Relaxed structures from a DFT study of an O vacancy near the interface of Al2SiO5 on GaN(0001)

They can include metastable forms and reference structures, such as a clean host or a free molecule. Learned potentials proposed many of the starting structures, and made any amorphous part.

A periodic cell (Al30Ga75H4N75O75Si15, charge +1, net moment 1 μB), relaxed in r2SCAN:
274
Lattice="11.4785 0 0 -0.4415 11.47 0 0.5053 -0.5656 23.5528" pbc="T T T"
N 3.595 0.94 0.036
N 0.476 1.67 0.047
N 10.289 7.85 0.021
N 4.169 9.363 0.004
N 1.014 10.142 0.039
N 2.701 3.97 0.09
N 8.081 5.564 0.052
N 9.396 10.886 0.059
Ga 3.618 7.548 0.406
Ga 8.476 0.742 0.493
Ga 5.394 1.49 0.508
Ga 10.692 3.007 0.641
Ga 7.587 3.741 0.556
Ga 1.405 5.296 0.645
Ga 9.905 6.017 0.593
Ga 6.816 6.892 0.641
Ga 5.892 9.879 0.579
Ga 2.822 10.58 0.619
Ga 2.236 2.18 0.699
Ga 4.469 4.393 0.669
Ga 0.566 8.352 0.659
Ga 8.962 9.093 0.686
Ga -0.316 11.385 0.711
N 3.647 7.539 2.448
N 8.483 0.694 2.473
N 5.407 1.451 2.482
N 7.611 3.748 2.514
N 5.877 9.89 2.531
N 2.302 2.194 2.617
N 10.701 2.983 2.586
N 4.517 4.501 2.578
N 1.432 5.289 2.586
N 9.836 6.045 2.551
N 6.741 6.821 2.563
N 0.572 8.338 2.587
N 8.961 9.101 2.606
N 2.769 10.621 2.567
N -0.333 11.381 2.626
Ga 4.1 9.332 3.147
Ga 6.733 0.197 3.181
Ga 3.655 0.926 3.212
Ga 8.927 2.469 3.177
Ga 5.861 3.221 3.183
Ga 2.737 3.995 3.223
Ga 11.146 4.769 3.219
Ga 8.07 5.523 3.186
Ga 4.96 6.302 3.168
Ga 1.903 7.063 3.206
Ga 10.286 7.82 3.23
Ga 7.181 8.614 3.216
Ga 1.012 10.118 3.244
Ga 9.363 10.9 3.218
Ga 0.533 1.701 3.256
N 6.729 0.186 5.133
N 8.933 2.466 5.128
N 5.843 3.233 5.127
N 8.056 5.53 5.133
N 4.959 6.295 5.117
N 4.083 9.345 5.116
N 3.641 0.933 5.161
N 0.546 1.697 5.195
N 2.751 3.99 5.163
N 11.15 4.764 5.159
N 1.886 7.066 5.155
N 10.277 7.832 5.171
N 7.171 8.595 5.154
N 0.997 10.123 5.184
N 9.374 10.891 5.162
Ga 11.582 -0.089 5.835
Ga 8.494 0.691 5.797
Ga 5.401 1.456 5.789
Ga 2.317 2.207 5.823
Ga 10.696 2.98 5.793
Ga 7.61 3.74 5.772
Ga 4.519 4.516 5.776
Ga 1.439 5.281 5.796
Ga 9.827 6.042 5.783
Ga 6.718 6.804 5.772
Ga 3.653 7.571 5.796
Ga 0.568 8.342 5.824
Ga 8.939 9.102 5.802
Ga 5.835 9.867 5.786
Ga 2.767 10.614 5.817
N 8.502 0.689 7.742
N 5.387 1.463 7.729
N 10.701 2.979 7.738
N 7.607 3.737 7.719
N 4.507 4.516 7.722
N 1.44 5.281 7.74
N 9.835 6.042 7.721
N 6.708 6.8 7.716
N 3.649 7.566 7.738
N 5.829 9.869 7.737
N 11.573 -0.097 7.796
N 2.309 2.204 7.784
N 0.573 8.357 7.776
N 8.936 9.094 7.75
N 2.754 10.613 7.781
Ga 6.721 0.196 8.348
Ga 8.056 5.538 8.313
Ga 3.644 0.92 8.414
Ga 0.526 1.697 8.4
Ga 8.941 2.475 8.378
Ga 5.826 3.251 8.363
Ga 2.755 4.007 8.393
Ga 11.156 4.762 8.362
Ga 4.947 6.285 8.403
Ga 1.893 7.062 8.398
Ga 10.281 7.826 8.373
Ga 7.159 8.583 8.366
Ga 4.074 9.329 8.434
Ga 9.354 10.869 8.429
Ga 0.996 10.136 8.478
N 8.074 5.552 10.237
N 6.713 0.225 10.27
N 8.948 2.492 10.336
N 5.814 3.267 10.306
N 11.167 4.755 10.31
N 1.896 7.059 10.331
N 10.311 7.815 10.311
N 7.145 8.571 10.305
N 3.637 0.914 10.382
N 0.502 1.691 10.362
N 2.739 4.005 10.359
N 4.937 6.263 10.358
N 4.071 9.302 10.386
N 9.31 10.857 10.403
N 0.98 10.168 10.497
Ga 5.403 1.467 10.934
Ga 2.286 2.205 10.889
Ga 7.597 3.796 10.851
Ga 9.832 6.04 10.859
Ga 6.716 6.781 10.893
Ga 5.846 9.884 10.906
Ga 8.442 0.714 10.963
Ga 10.698 3.006 10.982
Ga 4.499 4.51 11.04
Ga 1.432 5.301 10.962
Ga 0.584 8.323 10.967
Ga 8.911 9.021 11.012
Ga 11.484 -0.067 11.054
Ga 3.641 7.525 11.12
Ga 2.816 10.594 11.127
H 9.026 8.684 12.497
O 5.992 10.342 12.62
O 7.565 3.832 12.699
O 9.788 5.674 12.705
O 6.827 6.407 12.679
O 8.344 1.079 12.831
O 5.448 1.817 12.794
O 2.229 2.079 12.752
O 0.954 8.185 12.793
O 11.074 0.366 12.906
O 11.1 3.155 12.889
O 4.149 4.166 12.901
O 1.171 5.466 12.857
O 3.556 7.082 12.898
O 3.284 10.457 12.902
Al 7.108 2.259 13.397
Al 0.606 1.768 13.515
Al 11.137 4.832 13.491
Al 8.183 5.436 13.502
Al 3.862 2.243 13.598
Al 2.119 6.689 13.783
Al 9.492 0.174 13.893
O 8.112 10.092 14.039
Si 6.425 10.077 14.112
Si 0.532 8.839 14.219
Al 6.34 7.045 14.286
Si 4.247 4.781 14.428
Si 2.855 10.812 14.399
O 10.473 8.919 14.503
O 1.312 10.23 14.466
O 8.119 7.039 14.614
O 5.918 8.647 14.644
O 3.462 0.913 14.675
O 5.525 5.613 14.847
O 8.731 4.482 14.879
Al 8.815 8.637 14.869
O 7.118 2.367 15.071
O 4.069 3.267 15.122
O 2.906 5.516 15.076
O 1.129 7.553 15.118
O 6.439 -0.284 15.175
O 0.765 1.687 15.19
O 11.191 5.234 15.274
O 9.706 0.73 15.484
O 3.522 10.279 15.866
Si 9.753 4.746 16.021
Al 0.091 6.749 16.476
O 8.598 9.196 16.459
Al 1.013 0.771 16.57
Si 6.644 2.43 16.55
Al 5.568 -0.355 16.658
Al 3.558 2.387 16.701
O 5.269 1.533 16.839
O 10.076 3.348 16.837
O 1.739 3.509 16.91
Al 2.736 5.045 16.92
O 0.738 10.531 16.916
Al 9.455 1.378 17.014
O 9.701 6.101 16.959
O 6.568 3.899 17.16
O 2.639 0.965 17.299
Al 2.618 10.626 17.417
O 7.737 1.635 17.543
O 1.457 6.182 17.481
O 11.123 8.12 17.474
O 3.886 6.623 17.552
O 6.751 6.83 17.578
Al 11.695 3.221 17.667
O 3.946 3.878 17.728
O 6.513 10.171 17.787
O 11.283 1.378 17.879
Si 8.118 9.715 17.855
Si 0.365 9.395 18.034
O 9.336 -0.272 18.244
Al 8.446 6.767 18.193
O 4.173 10.824 18.233
Si 5.332 6.959 18.295
O 2.001 9.03 18.266
Al 5.509 4.076 18.502
Al 2.468 7.307 18.488
O 8.394 8.459 18.866
O 11.301 4.111 19.109
O 4.944 8.293 19.126
Al 5.394 10.034 19.2
O 11.206 10.194 19.249
Al 10.72 0.156 19.258
O 8.791 5.328 19.277
Al 7.513 1.815 19.396
O 9.16 2.56 19.434
O 5.402 5.643 19.36
Si 9.761 4.112 19.643
O 6.21 2.969 19.672
O 7.06 0.195 20.017
O 2.395 6.889 20.131
O 10.681 0.913 20.908
O 5.417 9.975 21.048
Al 5.774 5.988 21.065
O 9.446 7.379 21.242
O 6.482 7.561 21.171
O 1.777 -0.379 21.3
O 1.429 2.558 21.291
O 10.129 3.821 21.271
O 8.104 9.964 21.325
O 7.66 2.127 21.364
O 4.614 2.543 21.431
O 2.337 4.704 21.36
O 0.213 5.985 21.355
O 0.34 8.605 21.413
O 3.011 9.062 21.398
Al 9.442 2.167 21.528
Si 6.205 2.995 21.54
Si 6.77 10.843 21.458
Al 0.474 4.247 21.551
Si 2.655 6.294 21.6
Al 8.012 8.233 21.583
Al 0.842 0.981 21.737
O 6.508 4.586 21.684
Al 4.665 8.441 21.652
Al 3.06 3.174 21.787
Si 10.925 7.303 21.803
Si 1.577 9.586 21.814
N 4.305 6.557 21.95
H 4.05 0.371 22.568
H 8.565 5.021 22.585
H 9.903 10.263 22.591
N 7.189 -0.311 23.241
N 9.47 1.948 23.427
N 6.313 2.718 23.449
N 2.254 6.516 23.412
N 11.697 4.168 23.499
N 7.75 8.074 23.522

A periodic cell (Al30Ga75H4N75O75Si15), relaxed in r2SCAN:
274
Lattice="11.4785 0 0 -0.4415 11.47 0 0.5053 -0.5656 23.5528" pbc="T T T"
N 0.499 1.721 0.008
N 10.326 7.84 0
N 7.247 8.616 0.022
N 9.398 10.886 0.043
N 3.6 0.933 0.051
N 2.72 3.972 0.101
N 8.074 5.564 0.068
Ga 8.463 0.721 0.498
Ga 5.394 1.497 0.52
Ga 7.582 3.744 0.559
Ga 4.53 4.539 0.603
Ga 1.44 5.306 0.605
Ga 9.865 6.042 0.617
Ga 6.694 6.843 0.599
Ga 3.68 7.561 0.598
Ga 0.633 8.327 0.576
Ga 5.869 9.85 0.567
Ga 2.819 10.577 0.589
Ga 2.268 2.213 0.69
Ga 10.687 3.005 0.653
Ga 8.968 9.082 0.667
Ga -0.311 11.412 0.655
N 8.482 0.693 2.476
N 5.409 1.449 2.497
N 7.613 3.749 2.523
N 0.584 8.337 2.534
N 5.864 9.887 2.532
N 2.303 2.203 2.615
N 10.7 2.984 2.589
N 4.525 4.51 2.567
N 1.435 5.304 2.562
N 9.833 6.052 2.565
N 6.733 6.818 2.567
N 3.635 7.572 2.563
N 8.967 9.105 2.597
N 2.766 10.627 2.552
N -0.329 11.394 2.586
Ga 6.73 0.191 3.176
Ga 3.652 0.932 3.2
Ga 0.542 1.704 3.243
Ga 8.92 2.472 3.175
Ga 5.846 3.235 3.17
Ga 2.759 4.009 3.193
Ga 11.153 4.777 3.204
Ga 8.053 5.538 3.18
Ga 4.967 6.297 3.187
Ga 1.889 7.071 3.223
Ga 10.297 7.831 3.206
Ga 7.179 8.599 3.189
Ga 4.094 9.358 3.184
Ga 1.01 10.12 3.207
Ga 9.371 10.901 3.196
N 6.732 0.187 5.136
N 8.934 2.469 5.13
N 5.843 3.236 5.128
N 8.057 5.532 5.139
N 4.959 6.297 5.141
N 7.172 8.599 5.147
N 4.082 9.36 5.146
N 9.378 10.895 5.149
N 3.639 0.937 5.158
N 0.547 1.699 5.189
N 2.751 3.997 5.153
N 11.153 4.765 5.152
N 1.876 7.069 5.17
N 10.283 7.837 5.159
N 0.995 10.125 5.163
Ga 11.583 -0.088 5.822
Ga 8.497 0.692 5.788
Ga 5.401 1.459 5.78
Ga 2.319 2.215 5.811
Ga 10.697 2.983 5.783
Ga 7.608 3.743 5.767
Ga 4.519 4.516 5.775
Ga 1.439 5.279 5.794
Ga 9.829 6.046 5.769
Ga 6.721 6.809 5.77
Ga 3.65 7.574 5.795
Ga 0.565 8.349 5.821
Ga 8.939 9.105 5.784
Ga 5.842 9.87 5.787
Ga 2.76 10.624 5.816
N 8.505 0.69 7.739
N 5.386 1.464 7.729
N 10.703 2.981 7.735
N 7.606 3.737 7.721
N 4.506 4.515 7.727
N 1.44 5.279 7.743
N 9.838 6.043 7.715
N 6.71 6.802 7.721
N 3.648 7.566 7.742
N 8.938 9.097 7.742
N 5.832 9.871 7.742
N 11.573 -0.094 7.79
N 2.31 2.207 7.781
N 0.573 8.361 7.776
N 2.75 10.617 7.783
Ga 6.723 0.199 8.342
Ga 8.058 5.539 8.309
Ga 3.643 0.923 8.412
Ga 0.527 1.699 8.394
Ga 8.942 2.476 8.372
Ga 5.825 3.252 8.363
Ga 2.756 4.008 8.396
Ga 11.156 4.764 8.358
Ga 4.948 6.285 8.403
Ga 1.893 7.062 8.395
Ga 10.28 7.828 8.364
Ga 7.162 8.584 8.362
Ga 4.074 9.33 8.427
Ga 9.355 10.87 8.422
Ga 0.994 10.139 8.476
N 8.075 5.552 10.236
N 6.713 0.228 10.266
N 8.95 2.492 10.334
N 5.813 3.267 10.31
N 11.168 4.755 10.311
N 1.896 7.056 10.331
N 10.31 7.814 10.304
N 7.147 8.57 10.303
N 3.637 0.912 10.386
N 0.502 1.692 10.36
N 2.741 4.005 10.367
N 4.938 6.261 10.364
N 4.071 9.299 10.381
N 9.309 10.858 10.403
N 0.979 10.168 10.495
Ga 7.598 3.796 10.849
Ga 5.402 1.467 10.936
Ga 2.287 2.204 10.892
Ga 9.832 6.041 10.858
Ga 6.717 6.78 10.894
Ga 5.846 9.885 10.896
Ga 8.44 0.716 10.963
Ga 10.7 3.006 10.981
Ga 1.433 5.301 10.968
Ga 0.583 8.321 10.96
Ga 8.912 9.02 11.008
Ga 11.485 -0.065 11.053
Ga 4.5 4.508 11.054
Ga 3.64 7.524 11.123
Ga 2.817 10.588 11.126
H 9.025 8.668 12.49
O 5.992 10.351 12.607
O 7.567 3.833 12.697
O 9.79 5.678 12.706
O 6.83 6.409 12.682
O 8.339 1.086 12.834
O 5.445 1.816 12.795
O 2.225 2.084 12.755
O 0.952 8.175 12.778
O 11.076 0.369 12.907
O 11.097 3.154 12.892
O 4.149 4.159 12.923
O 1.178 5.454 12.869
O 3.557 7.073 12.901
O 3.283 10.401 12.897
Al 7.1 2.266 13.406
Al 0.607 1.771 13.522
Al 11.134 4.83 13.497
Al 8.184 5.435 13.503
Al 3.858 2.232 13.612
Al 2.137 6.663 13.801
Al 9.491 0.178 13.888
O 8.117 10.092 14.019
Si 6.428 10.08 14.098
Si 0.534 8.819 14.206
Al 6.338 7.04 14.293
Si 2.859 10.78 14.392
Si 4.256 4.762 14.457
O 10.474 8.895 14.482
O 1.31 10.21 14.464
O 3.459 0.878 14.644
O 8.116 7.037 14.624
O 5.923 8.649 14.626
O 8.746 4.478 14.871
O 5.542 5.595 14.852
Al 8.817 8.637 14.861
O 7.073 2.419 15.075
O 4.06 3.248 15.146
O 2.929 5.516 15.111
O 1.134 7.538 15.108
O 6.442 -0.278 15.156
O 0.779 1.7 15.197
O 11.194 5.23 15.279
O 9.709 0.743 15.472
O 3.529 10.259 15.861
Si 9.753 4.743 16.027
O 8.629 9.244 16.434
Al 0.092 6.743 16.472
Al 1.047 0.781 16.573
Si 6.633 2.438 16.57
Al 5.589 -0.373 16.654
O 5.268 1.522 16.837
Al 3.589 2.404 16.767
O 10.08 3.343 16.838
O 0.769 10.535 16.917
Al 9.457 1.361 17.015
O 1.758 3.514 16.974
Al 2.77 5.055 16.985
O 9.69 6.097 16.962
O 6.587 3.885 17.232
O 2.665 0.964 17.308
O 11.127 8.131 17.443
Al 2.639 10.611 17.421
O 7.727 1.579 17.502
O 1.447 6.176 17.485
O 6.706 6.79 17.644
Al 11.692 3.223 17.687
O 3.88 6.607 17.669
O 6.513 10.141 17.747
O 3.987 3.886 17.77
Si 8.122 9.706 17.84
O 11.3 1.373 17.872
Si 0.374 9.393 18.023
Al 8.405 6.731 18.204
O 4.191 10.806 18.228
O 9.345 -0.273 18.255
O 2 9.009 18.281
Si 5.331 6.914 18.46
Al 2.432 7.278 18.539
Al 5.546 4.087 18.61
O 8.394 8.436 18.827
O 11.239 4.048 19.147
O 8.757 5.287 19.249
O 4.977 8.306 19.218
Al 5.429 10.057 19.221
O 11.21 10.193 19.235
Al 10.748 0.169 19.252
Al 7.48 1.698 19.357
O 9.102 2.504 19.403
O 5.411 5.632 19.517
O 6.149 2.793 19.643
Si 9.68 4.053 19.623
O 7.054 0.053 19.948
O 2.289 6.727 20.148
O 10.762 1.005 20.876
O 5.366 9.984 21.092
O 1.728 -0.309 21.274
O 7.641 1.909 21.346
O 1.507 2.872 21.323
O 9.983 3.776 21.279
O 11.619 5.916 21.325
O 9.391 7.353 21.272
O 2.957 9.129 21.284
O 8.03 9.848 21.333
O 3.651 4.935 21.387
O 6.3 7.426 21.364
O 0.311 8.593 21.376
Al 9.399 2.094 21.546
O 4.645 2.32 21.495
Si 6.219 2.853 21.544
O 6.61 4.413 21.508
Al 5.539 5.788 21.484
Si 3.066 6.501 21.544
Si 6.746 10.797 21.476
Al 11.7 4.233 21.639
Al 4.614 8.423 21.587
Al 0.931 1.151 21.7
Al 7.894 8.115 21.661
Al 3.249 3.293 21.805
Si 10.901 7.277 21.776
Si 1.531 9.628 21.754
H 4.082 0.41 22.583
H 8.543 5.001 22.6
H 9.89 10.252 22.576
N 7.183 -0.34 23.256
N 2.414 6.496 23.324
N 9.469 1.929 23.434
N 6.332 2.691 23.456
N 11.67 4.189 23.532
N 5.466 5.739 23.525
N 4.638 8.76 23.529
N 1.514 9.587 23.536

A periodic cell (Al30Ga75H4N75O75Si15, charge +1, net moment 1 μB), relaxed in r2SCAN:
274
Lattice="11.4785 0 0 -0.4415 11.47 0 0.5053 -0.5656 23.5528" pbc="T T T"
N 3.593 0.919 0.02
N 10.297 7.836 0.034
N 7.232 8.587 0.004
N 0.998 10.131 0.027
N 0.465 1.656 0.05
N 2.687 3.945 0.075
N 8.067 5.549 0.066
N 9.38 10.861 0.061
Ga 8.466 0.725 0.503
Ga 5.389 1.494 0.496
Ga 3.638 7.545 0.528
Ga 10.688 3.004 0.639
Ga 7.571 3.728 0.554
Ga 4.491 4.501 0.572
Ga 1.415 5.268 0.631
Ga 9.87 5.992 0.605
Ga 6.679 6.815 0.6
Ga 5.859 9.834 0.55
Ga 2.821 10.558 0.594
Ga 2.241 2.175 0.69
Ga 0.591 8.335 0.657
Ga 8.928 9.07 0.703
Ga -0.336 11.374 0.716
N 8.475 0.684 2.475
N 5.398 1.442 2.471
N 7.598 3.736 2.511
N 4.507 4.498 2.534
N 3.615 7.557 2.506
N 5.849 9.875 2.509
N 2.759 10.612 2.546
N 2.292 2.185 2.608
N 10.692 2.979 2.58
N 1.426 5.29 2.569
N 9.825 6.035 2.553
N 6.71 6.803 2.55
N 0.564 8.327 2.577
N 8.945 9.09 2.615
N -0.345 11.371 2.627
Ga 6.717 0.183 3.166
Ga 3.647 0.92 3.198
Ga 0.527 1.696 3.25
Ga 8.913 2.465 3.174
Ga 5.832 3.226 3.161
Ga 2.75 3.99 3.195
Ga 11.14 4.763 3.216
Ga 8.041 5.523 3.173
Ga 4.941 6.283 3.171
Ga 1.885 7.056 3.229
Ga 10.272 7.811 3.227
Ga 7.154 8.585 3.196
Ga 4.083 9.336 3.173
Ga 1.006 10.112 3.238
Ga 9.35 10.888 3.222
N 6.721 0.178 5.123
N 8.925 2.461 5.125
N 5.832 3.229 5.115
N 2.743 3.986 5.147
N 8.047 5.524 5.127
N 4.945 6.288 5.122
N 7.158 8.588 5.144
N 4.073 9.346 5.131
N 3.632 0.926 5.151
N 0.538 1.691 5.191
N 11.144 4.757 5.155
N 1.871 7.059 5.169
N 10.27 7.826 5.168
N 0.99 10.117 5.179
N 9.365 10.884 5.163
Ga 11.574 -0.095 5.832
Ga 8.484 0.686 5.792
Ga 5.394 1.452 5.777
Ga 2.312 2.205 5.812
Ga 10.688 2.974 5.79
Ga 7.598 3.735 5.763
Ga 4.51 4.506 5.772
Ga 1.433 5.269 5.797
Ga 9.817 6.035 5.777
Ga 6.708 6.797 5.766
Ga 3.644 7.565 5.797
Ga 0.557 8.338 5.828
Ga 8.925 9.094 5.794
Ga 5.831 9.863 5.786
Ga 2.758 10.614 5.82
N 8.497 0.685 7.74
N 5.382 1.46 7.723
N 10.697 2.975 7.737
N 7.601 3.732 7.715
N 4.502 4.509 7.722
N 1.436 5.274 7.742
N 9.831 6.037 7.717
N 6.704 6.795 7.714
N 3.644 7.561 7.74
N 8.931 9.091 7.745
N 5.826 9.866 7.738
N 11.567 -0.099 7.794
N 2.305 2.201 7.779
N 0.569 8.354 7.779
N 2.748 10.612 7.783
Ga 6.716 0.194 8.344
Ga 8.052 5.532 8.309
Ga 3.641 0.919 8.411
Ga 0.522 1.694 8.397
Ga 8.935 2.472 8.375
Ga 5.822 3.246 8.363
Ga 2.752 4.003 8.395
Ga 11.152 4.758 8.361
Ga 4.944 6.279 8.401
Ga 1.89 7.056 8.396
Ga 10.275 7.822 8.368
Ga 7.155 8.578 8.361
Ga 4.071 9.325 8.429
Ga 9.348 10.865 8.426
Ga 0.991 10.134 8.476
N 8.074 5.547 10.235
N 6.71 0.225 10.268
N 8.947 2.49 10.337
N 5.814 3.264 10.311
N 11.167 4.755 10.312
N 1.897 7.053 10.331
N 10.308 7.813 10.307
N 7.145 8.567 10.3
N 3.638 0.913 10.382
N 0.502 1.691 10.361
N 2.74 4.003 10.365
N 4.938 6.258 10.359
N 4.071 9.298 10.383
N 9.308 10.856 10.407
N 0.98 10.167 10.494
Ga 5.403 1.465 10.939
Ga 2.287 2.202 10.889
Ga 7.597 3.794 10.856
Ga 9.83 6.039 10.86
Ga 6.718 6.777 10.888
Ga 5.846 9.882 10.898
Ga 8.437 0.714 10.964
Ga 10.697 3.006 10.981
Ga 4.5 4.507 11.047
Ga 1.432 5.298 10.966
Ga 0.583 8.32 10.956
Ga 8.909 9.017 11.01
Ga 11.486 -0.065 11.051
Ga 3.643 7.522 11.117
Ga 2.817 10.591 11.12
H 9.02 8.663 12.493
O 6.017 10.34 12.609
O 7.572 3.834 12.707
O 9.791 5.681 12.709
O 6.838 6.41 12.676
O 8.342 1.086 12.837
O 5.452 1.819 12.802
O 2.235 2.086 12.753
O 0.967 8.185 12.775
O 11.087 0.374 12.908
O 11.101 3.163 12.891
O 4.155 4.167 12.922
O 1.184 5.461 12.871
O 3.576 7.08 12.901
O 3.301 10.449 12.893
Al 7.108 2.265 13.414
Al 0.614 1.782 13.517
Al 11.138 4.839 13.498
Al 8.189 5.431 13.511
Al 3.865 2.248 13.605
Al 2.149 6.675 13.789
Al 9.505 0.187 13.882
O 8.141 10.097 14.032
Si 6.452 10.084 14.101
Si 0.554 8.834 14.2
Al 6.341 7.051 14.272
Si 2.868 10.81 14.387
Si 4.272 4.777 14.451
O 10.496 8.88 14.502
O 1.326 10.226 14.457
O 8.117 7.031 14.624
O 5.942 8.658 14.641
O 3.466 0.908 14.666
O 8.773 4.479 14.884
O 5.555 5.609 14.853
Al 8.831 8.627 14.853
O 7.104 2.429 15.087
O 4.085 3.264 15.144
O 2.941 5.523 15.111
O 1.171 7.561 15.105
O 6.473 -0.265 15.156
O 0.785 1.738 15.193
O 11.203 5.267 15.283
O 9.728 0.764 15.463
O 3.547 10.289 15.856
Si 9.771 4.775 16.042
Al 0.111 6.776 16.443
O 8.621 9.194 16.442
Al 5.602 -0.364 16.639
Al 1.064 0.841 16.577
Si 6.67 2.466 16.582
Al 3.641 2.404 16.743
O 5.312 1.535 16.851
O 10.105 3.401 16.901
O 0.764 10.593 16.902
Al 9.49 1.376 17.003
O 1.745 3.538 16.981
Al 2.763 5.05 16.959
O 9.693 6.132 16.97
O 6.591 3.913 17.243
O 2.686 1.001 17.313
O 11.161 8.156 17.433
Al 2.652 10.659 17.405
O 7.781 1.634 17.528
O 1.472 6.207 17.463
Al 11.71 3.255 17.738
O 3.922 6.652 17.674
O 3.991 3.901 17.756
O 6.702 6.749 17.831
Si 8.139 9.702 17.839
O 6.525 10.126 17.756
O 11.301 1.403 17.892
Si 0.387 9.438 17.994
O 9.361 -0.276 18.224
Al 8.442 6.75 18.235
O 2.022 9.073 18.235
O 4.21 10.825 18.221
Al 2.458 7.354 18.44
Al 5.535 4.099 18.611
Si 5.298 6.919 18.57
O 8.427 8.454 18.854
Al 10.738 0.16 19.248
O 11.335 4.097 19.233
Al 5.448 10.1 19.218
O 11.228 10.203 19.23
O 8.838 5.326 19.285
O 4.947 8.328 19.335
Al 7.536 1.736 19.374
O 9.161 2.551 19.469
O 6.204 2.833 19.642
O 5.271 5.601 19.628
Si 9.748 4.094 19.675
O 7.116 0.079 19.945
O 2.393 6.937 20.085
O 10.674 0.9 20.907
O 5.35 10.076 21.088
O 1.76 -0.373 21.288
O 7.659 1.949 21.346
O 1.42 2.539 21.285
O 10.101 3.835 21.31
O 2.335 4.691 21.29
O 9.405 7.281 21.279
O 6.281 7.476 21.349
O 8.025 9.831 21.329
O 4.621 2.61 21.412
O 0.405 6.073 21.428
O 0.279 8.627 21.408
O 2.949 9.049 21.354
Al 9.428 2.141 21.541
Si 6.252 2.927 21.515
Al 0.455 4.17 21.516
O 6.742 4.468 21.489
Al 5.669 5.825 21.499
Si 2.219 6.299 21.526
Al 4.623 8.502 21.515
Si 6.773 10.824 21.475
Al 7.914 8.114 21.658
Al 0.824 0.971 21.753
Al 3.055 3.173 21.787
Si 10.884 7.337 21.848
Si 1.541 9.599 21.812
H 4.051 0.353 22.552
H 8.538 4.98 22.599
H 9.882 10.233 22.594
N 7.192 -0.34 23.25
N 2.338 6.52 23.333
N 9.468 1.933 23.429
N 6.315 2.694 23.412
N 11.696 4.175 23.471
N 5.426 5.71 23.459
N 4.632 8.736 23.471
